Calculated properties

1. α-cristobalite SiO2(101) with 4.9 single silanols per nm², C atom (in C8H14HfNO; bonded to 3 H and N; one of 2 alike) of the adsorbed product of the step O-Hf(C5H5)(NMe2)2* + MeOH → O-Hf(C5H5)(NMe2)(OMe)* + HNMe2 (earlier: HfCp(NMe2)3 binds at O-H and loses NMe2 as HNMe2), coverage 0.61 per nm²: PBEsol ΔSCF on r2SCAN+rVV10 geometries (remark: its lab check passed, but had no case like this; the product may have lower forms) C 1s core ionization energy (relative to the vacuum level of the surface with no adsorbate, calibrated using one experimental peak) 290.84 eV
2. gaseous HfH2Cl2, name: dichlorodihydridohafnium: binary-encounter-Bethe (BEB) theory on Hartree-Fock orbitals with an ωB97M-V threshold (remark: not checked against measurements; Hartree-Fock's electronic state may differ from DFT's) ⟨σ_ion v⟩ for Maxwellian electrons at kT_e = 2 eV 1.6e-16 m³/s, ⟨σ_ion v⟩ for Maxwellian electrons at kT_e = 3 eV 1.8e-15 m³/s, ⟨σ_ion v⟩ for Maxwellian electrons at kT_e = 5 eV 1.4e-14 m³/s, ⟨σ_ion v⟩ for Maxwellian electrons at kT_e = 10 eV 7.6e-14 m³/s
3. a shorted capacitor of wurtzite AlN (0001) between IrAl(110) electrodes, 8 cation planes thick, CsCl-type IrAl strained to fit the film, abrupt single-domain model: PBEsol with a finer k-mesh on r2SCAN+rVV10 geometries (remark: the same calculation in HSE06 missed its lab check; the electrode is strained by up to 5.8%; sensitive to the k-mesh) electron injection barrier at the electrode from which the polarization points away 2.62 eV, electron barrier height for polarization directed toward the interface 2.56 eV, hole barrier Φh at the interface with negative bound polarization charge 1.61 eV, Φp (P pointing toward the interface) 1.66 eV
4. the gas-phase dissociation SiMe(SiH3)⁺ → SiMe⁺ + SiH3: ωB97M-V//ωB97X-D3(BJ) (remark: not checked against measurements) 0 K dissociation energy 1.75 eV
5. amorphous InGaO_x (In/Ga = 1/2), O atom (bonded to 1 In and 3 Ga at 1.87 to 2.29 Å), melt-quench model no. 1, without defects: HSE06 on r2SCAN geometries (remark: such values missed their lab check; a learned potential made the glass) oxygen-17 quadrupolar coupling C_Q -3.03 MHz
6. adsorbed CH3Br on Al-terminated Al3Ti(110): rev-vdW-DF2 change in zero-point energy upon adsorption 0.02 eV, net adsorbate charge (Bader partitioning of the electron density) -0.05 e, work function shift on adsorption at 1 adsorbate per 1.4 nm² -0.41 eV, wavenumber of the stiffest harmonic adsorbate mode 3108 cm^-1
7. thermal atomic layer deposition of Mo on Mo(110) from MoI4 and (CH3)2NNH2, with MoI4 dosed first, doses: 10 Pa for 2 s then 100 Pa for 10 s, with 5 s purges: a mean-field microkinetic model on rev-vdW-DF2 (worse than guessing on published processes) (remark: this model missed its lab check; saturation is unsure, as dense layers rebuild the surface; by-products leave only because the model's crowding weakens their binding; unlimited, CVD-like growth from an endless supply of gas, with solid C favoured) net Mo loading per cycle at T = 300 °C 1.5 atoms/nm²
8. gas-phase dissociative ionization e⁻ + MgMe(OH) → Mg(OH) + CH3⁺ + 2 e⁻: CCSD(T)//ωB97X-D3(BJ) (remark: not checked against measurements) thermodynamic threshold (T = 0 K) 12.55 eV
9. polar orthorhombic (Pca21) Hf0.5Zr0.5O2 with La on 6.25% of the cation sites and compensating vacancies on 1.56% of the O sites, (001) film, +1% biaxial strain, Hf15Zr15La2O63 SQS cell, homogeneous polarization switching via the tetragonal phase: r2SCAN+rVV10 (remark: the tetragonal structure is no minimum here, so the path may pass by others) transition-state cell volume normalised by the number of cation sites 34.69 Å3, computed Eg (at the transition state) 3.9 eV
10. amorphous indium gallium zinc oxide with an atomic ratio of In:Ga:Zn = 5:1:6, In atom (bonded to 5 O at 2.09 to 2.20 Å), melt-quench model no. 1, without defects: r2SCAN with semicore states (remark: such values missed their lab check, which had only other elements; a learned potential made the glass) ¹¹⁵In nuclear quadrupole coupling constant (C_Q) 405 MHz
11. Si2N2O (amorphous), reaction Si-O + NH3 → Si-NH2 + H-O of one molecule with one Si-O bond, one representative site, d(Si–O) = 1.64 Å, ∠Si–O–Si = 114°, attacked Si bound to 1 O + 3 N, leaving O to 2 Si: r2SCAN+rVV10 (remark: this method missed its lab check on reaction energies; a learned potential made the glass; other bonds change too; the attacked bond doesn't fully break) ΔrE relative to the infinitely separated molecule and glass, negative if exoergic 1.44 eV
12. splitting of chemisorbed CH3CH(CH3)O into adsorbed CH3C(CH3)O and a hydrogen adatom on Si-terminated C54-type TiSi2(111): harmonic transition-state theory on rev-vdW-DF2 (remark: this method missed its lab check on barriers) log10 of the forward rate constant in s⁻¹ at 200 °C 0.8, log10 of the forward rate constant in s⁻¹ at 300 °C 3.0, log10 of the forward rate constant in s⁻¹ at 400 °C 4.5, common logarithm of the rate constant of the back reaction in s⁻¹ per site, at 300 °C and unit coverages 6.7
13. transfer of CH3CH(CH3)O from adsorbed Al(CH3CH(CH3)O)I to the Al-terminated γ-TiAl(110) surface to leave adsorbed AlI: harmonic transition-state theory on r2SCAN+rVV10//rev-vdW-DF2 (remark: the same calculation in rev-vdW-DF2 missed its lab check on barriers; the slab's lower magnetic state isn't used) log10 of the forward rate constant in s⁻¹ at 200 °C 4.5, log10 of the forward rate constant in s⁻¹ at 300 °C 5.9, log10 of the forward rate constant in s⁻¹ at 400 °C 6.9, common logarithm of the rate constant of the back reaction in s⁻¹ per site, at 300 °C and unit coverages 8.9
14. Li_ad on free-standing ML h-BN: dielectric-dependent range-separated hybrid r2SCAN (remark: a further charge may be stable) equilibrium charge state at midgap 1 e, q_max (stable charge states) 1 e, lowest accessible stable charge state q 0.00 e
15. one Xe atom on free-standing graphene with a ten-atom hole (two fused rings) whose 8 rim atoms each carry one H: RPBE-D3(0) on r2SCAN+rVV10 geometries (remark: r2SCAN+rVV10 missed its lab check on the few such cases measured; partly strain, at r2SCAN+rVV10's lattice constant) energy of the penetration transition state with respect to the free gas 0.32 eV, activation barrier Ea for the physisorbed species to penetrate the sheet 0.49 eV
16. ferroelectric t-PbTiO3(001) (P4mm) between (001)-oriented platinum plates with no voltage across them, TiO2-terminated film of 17 cation planes under -3% biaxial strain, fcc Pt electrodes coherently strained to the film, sharp interfaces, monodomain: r2SCAN+rVV10 (remark: not checked against measurements) polarization perpendicular to the film for the geometry of its central layers, taken at zero electric field 119.5 μC cm⁻², electric flux density at the center of the film 119.8 μC cm⁻², out-of-plane lattice strain in the center of the film relative to bulk under the same in-plane strain 0.5 %, mean cation–anion relative polar displacement along the plane normal in the bulk 0.60 angstrom